crystal  symmetry  system  method  result
Fe5Co2  I4/mmm  -  r²SCAN  Fe 3d partial density of states at the Fermi level per eV per Fe atom 0.37; Co 3d partial density of states at the Fermi level per eV per Co atom 0.28
MnPd3Pt4  C2/m  -  r²SCAN  largest sphere-integrated spin magnetisation 4.12 μ_B
C13H8AgF3N2O3S2  P-1  -  r2SCAN+rVV10  per-atom electron population of the occupied N(2p) states 3.6; centroid of the occupied N 2p PDOS (E_VBM = 0) -4.87 eV; per-atom electron population of the occupied H(1s) states 0.7; centroid of the occupied H 1s PDOS (E_VBM = 0) -6.13 eV; per-atom electron population of the occupied S(3p) states 2.6; centroid of the occupied S 3p PDOS (E_VBM = 0) -4.57 eV
IrIn6Sb2  P-62m  121Sb Mössbauer spectroscopy  r2SCAN+rVV10  δIS (Sb, rel. to InSb) -1.50 mm/s; Sb quadrupole coupling constant 2.65 mm/s; Vzz(Sb) -6.03 ×10²¹ V/m²; ηQ(Sb) 0.00
La3Zn2Ga  P4/mmm  -  r²SCAN  unscreened Drude plasma frequency ħω_p 3.97 eV; first (lowest) plasmon energy 11.83 eV; plasmonic quality factor −ε1/ε2 at 633 nm 0.19; solar energy absorption of an opaque layer 38 %; light transmittance τv of a 10 nm layer 20 %; spectral width of the hyperbolic regime 0.00 eV
Ca2Ag2Sn  P4/mbm  -  r²SCAN  volume-normalized absorption cross section of a small nanosphere in water (400–700 nm) 25 μm²/μm³; volume-normalized absorption cross section of a small nanosphere in water (700–1350 nm) 5.0 μm²/μm³
Sc3Zr3FeSb2  P-62m  -  r²SCAN  N(EF) including spin-orbit coupling 0.66 per eV per atom
V12Ga3As  Pmmm  -  r²SCAN  largest sphere-integrated spin magnetisation 1.05 μ_B
Cr2O(PO4)  C2/c  -  r2SCAN+U  largest sphere-integrated spin magnetisation 3.05 μ_B; average spin splitting in the highest 1 eV of occupied states 0.035 eV; average spin splitting in the lowest 1 eV of unoccupied states 0.11 eV; energy difference E_non-AM − EAM between the most stable non-altermagnetic and altermagnetic orders 4.3 meV per magnetic atom
Rb2WI2Br4  I4/mmm  -  r2SCAN+U+rVV10 shifted to the HSE06 gap  refractive index perpendicular to the c axis at 589 nm 2.38; n (E ∥ c, λ = 589 nm) 2.23
Ti5Ge4  P4_12_12  -  r²SCAN  mean Bader charge on titanium atoms 1.23 e; mean Bader charge on germanium atoms -1.53 e
Cs2RaNb2O7  C2/m  -  r2SCAN shifted to the HSE06 gap  direct optical absorption onset E_onset at 1 μm⁻¹ 4.76 eV; computed absorption threshold measured from the band-gap energy 1.10 eV; direct optical absorption onset E_onset at 10 μm⁻¹ 4.98 eV; direct-transition absorption coefficient α(589 nm) 0.00 per μm; theoretical maximum power conversion efficiency of a 0.5 μm thick solar cell from direct absorption 0.0 %